At the r2SCAN meta-GGA level, Ca6HfSe6S2 [I4/mmm] shows a computed E_gap of 2.33 eV.
According to G0W0+BSE, a sheet of HRhS2 [Pmn21] (1 layer) has a ground-state direct-exciton binding energy of 0.425 eV and a lowest dipole-allowed exciton energy of 1.277 eV.
According to PET-OMat-S+D3(BJ) (machine-learned potential), MgAl2SeS3 [Cm] has a polycrystalline shear wave velocity of 2.796 km/s and a ΘD (elastic) of 332.0 K.
According to r2SCAN meta-GGA, CsRbTe [P4/nmm, tetragonal] has a lattice constant a of 6.186 Å and a lattice parameter c of 8.766 Å.